With DFT-r2SCAN, we obtain for KP3 [P1, triclinic] a volume per atom of 29.0 Å3/atom.
With phonons at Γ and the response to a field (r2SCAN+rVV10), we obtain for Sn2As3P [Cm, monoclinic] (temperature: 900, bands: hse06, carriers: holes, doping: 19) a static permittivity entered in the AMSET transport calculation of 16.3 and a polar phonon effective energy ħω_eff of 24 meV.